Computed values

- SrPd2Ga2 (P4/nmm): r2SCAN mean Bader basin volume (Sr) 18.4 Å³, mean Bader basin volume (Pd) 23.4 Å³, mean Bader basin volume (Ga) 17.3 Å³
- Ag2CuSiSe4 (I-4): r2SCAN mean Bader basin volume (Ag) 22.7 Å³, mean Bader basin volume (Cu) 14.9 Å³, mean Bader basin volume (Si) 9.2 Å³, mean Bader basin volume (Se) 29.4 Å³
- Sr2AgZn3 (Cm): r2SCAN mean Bader basin volume (Sr) 20.4 Å³, mean Bader basin volume (Ag) 28.9 Å³, mean Bader basin volume (Zn) 24.4 Å³
- MgPd3 (I4/mmm): r2SCAN mean Bader basin volume (Mg) 5.4 Å³, mean Bader basin volume (Pd) 18.5 Å³
- InGa2Se4 (P-42m): r2SCAN+rVV10 mean Bader basin volume (In) 23.1 Å³, mean Bader basin volume (Ga) 16.3 Å³, mean Bader basin volume (Se) 33.7 Å³
- Sr2Ni2Ge (C2/c): r2SCAN mean Bader basin volume (Sr) 20.0 Å³, mean Bader basin volume (Ni) 21.8 Å³, mean Bader basin volume (Ge) 26.1 Å³
- Pb3O2I2 (Pnma): r2SCAN+rVV10 mean Bader basin volume (Pb) 26.2 Å³, mean Bader basin volume (O) 14.2 Å³, mean Bader basin volume (I) 46.1 Å³
- YPdSn3 (I4mm): r2SCAN mean Bader basin volume (Y) 20.0 Å³, mean Bader basin volume (Pd) 23.4 Å³, mean Bader basin volume (Sn) 27.5 Å³
- Mn2O3F (Imma): r2SCAN+U mean Bader basin volume (Mn) 7.2 Å³, mean Bader basin volume (O) 11.6 Å³, mean Bader basin volume (F) 10.8 Å³
- La2Cu3ZnGe4 (P-4m2): r2SCAN mean Bader basin volume (La) 21.6 Å³, mean Bader basin volume (Cu) 14.9 Å³, mean Bader basin volume (Zn) 15.0 Å³, mean Bader basin volume (Ge) 20.2 Å³
- Mg4NiRh5 (P4/mmm): r2SCAN mean Bader basin volume (Mg) 5.1 Å³, mean Bader basin volume (Ni) 10.9 Å³, mean Bader basin volume (Rh) 22.4 Å³
- ScMnSi2 (Pbam): r2SCAN mean Bader basin volume (Sc) 10.5 Å³, mean Bader basin volume (Mn) 12.4 Å³, mean Bader basin volume (Si) 18.2 Å³
- La2CoAgIn (P4/mmm): r2SCAN mean Bader basin volume (La) 25.7 Å³, mean Bader basin volume (Co) 17.3 Å³, mean Bader basin volume (Ag) 36.5 Å³, mean Bader basin volume (In) 29.4 Å³
- NiPt2 (Cmcm): r2SCAN mean Bader basin volume (Ni) 10.0 Å³, mean Bader basin volume (Pt) 15.9 Å³
- Sc5Co2PdIn2 (P4/mbm): r2SCAN mean Bader basin volume (Sc) 12.0 Å³, mean Bader basin volume (Co) 21.5 Å³, mean Bader basin volume (Pd) 29.0 Å³, mean Bader basin volume (In) 29.7 Å³
- Sr2Zn3AlGe4 (P-4m2): r2SCAN mean Bader basin volume (Sr) 19.1 Å³, mean Bader basin volume (Zn) 16.8 Å³, mean Bader basin volume (Al) 11.4 Å³, mean Bader basin volume (Ge) 26.5 Å³